Task: estimate the DFT-r2SCAN result for dissolved Mo in HfC [Fm-3m] (rich limits set by the pure elements or spontaneous vacancies, ignoring other compounds) (remark: not checked against measurements).
Answer: equilibrium Ea for interstitial diffusion from the ground-state site, Hf-rich 9.21 eV and equilibrium Ea for interstitial diffusion from the ground-state site, C-rich 10.66 eV

Q: What does DFT-HSE06 give for a silicon-for-arsenic substitution paired with an oxygen-for-arsenic substitution in ZB gallium(III) arsenide (charge -1, spin 1/2, about C1 symmetry, nucleus: Ga with 4 As at 2.45 to 2.46 Å, 4.05 Å from the atom with the most spin, the higher in isotropic coupling's size of 2 such) (remark: this charge is never the stable one)?
A: The net unpaired spin inside the atomic Voronoi polyhedron is 0.027 electrons, the s-projected spin magnetization within the atom's PAW sphere is 0.009 electrons, the p contribution to the site's PAW-sphere spin magnetisation is 0.011 electrons and the integrated d spin density inside the atomic PAW sphere is 0.003 electrons.

Task: estimate the ωB97M-V//r2SCAN+rVV10 result for the reaction Fe* + 3 F* + 2 CH4(g) → Fe vacancy + FeF(CH3)2(g) + 2 HF(g) at a top Fe atom (originally bonded to 5 F) on five-coordinate site of FeF3(01-12) (1.33 nm² cell) (remark: r2SCAN+rVV10 missed its lab check on which materials etch).
Answer: overall energy of reaction per atom etched 7.38 eV

Task: estimate the r2SCAN ΔSCF on r2SCAN+rVV10 geometries result for a C atom (bonded to 2 H, C and Zn, and to Hf of the surface) of intact adsorbed ZnEt2 on fluorinated monoclinic HfO2(001) with 7.6 × 10¹⁴ bridging F atoms/cm² (coverage 0.95 per nm²) (remark: not checked against measurements; one of several forms of this termination; the surface is metastable, as it has a lower form).
Answer: CLS of C 1s relative to C bonded to 2 H, C and Zn in diethylzinc vapour -0.18 eV, initial-state part of the C 1s binding-energy shift relative to C bonded to 2 H, C and Zn in gaseous diethylzinc 1.09 eV and final-state (screening) part of the C 1s shift (relative to C bonded to 2 H, C and Zn in gaseous ZnEt2) -1.27 eV